Computed values

Zn2BiTlCl8 (R-3); r²SCAN shifted to the HSE06 gap + SOC; lowest photon energy with direct absorption coefficient α_dir ≥ 1 μm⁻¹: 3.51 eV; theoretical absorption onset energy minus bandgap: 0.04 eV; lowest photon energy with direct absorption coefficient α_dir ≥ 10 μm⁻¹: 3.76 eV; α_direct at λ = 589 nm: 0.00 per μm; limiting efficiency of a 0.5-micrometre-thick solar cell based on the direct absorption spectrum: 1.2 %
VO2 (Imm2); DFT-HSE06; theoretical band gap: 1.68 eV [expt.: VO2 (monoclinic, P21/c): band gap 0.7 eV (low-temperature semiconducting phase)]
C6H8N10O10 (P-1); r²SCAN+rVV10; C 2p orbital occupancy per atom: 2.0; centre of gravity of the occupied C 2p states with respect to the top of the valence band: -5.12 eV; H 1s orbital occupancy per atom: 0.4; centre of gravity of the occupied H 1s states with respect to the top of the valence band: -7.50 eV; O 2p orbital occupancy per atom: 4.3; centre of gravity of the occupied O 2p states with respect to the top of the valence band: -3.72 eV
VCs2I4Br2 (P-1); r²SCAN+U+rVV10; formation energy from the elements: -1.15 eV per atom